Relaxed structures from a DFT study of the gas-phase insertion Al(CH3)2Cl + SiF2 → Al(SiClF2)(CH3)2

They can include metastable forms and fragments. Learned potentials proposed many of the starting structures.

A free molecule (1 Al, 2 C, 1 Cl, 2 F, 6 H and 1 Si atoms, singlet), relaxed in ωB97X-D3(BJ):
13
pbc="F F F"
Al -0.064 -0.085 -0.139
C 1.021 -0.904 1.235
H 0.475 -1.715 1.746
H 1.327 -0.173 2
H 1.936 -1.352 0.812
C -0.847 -0.889 -1.717
H -1.539 -1.706 -1.45
H -0.075 -1.326 -2.372
H -1.415 -0.158 -2.317
F -1.311 1.081 0.617
Si -0.598 2.724 0.2
F 0.612 1.593 -0.599
Cl 0.479 2.91 1.983
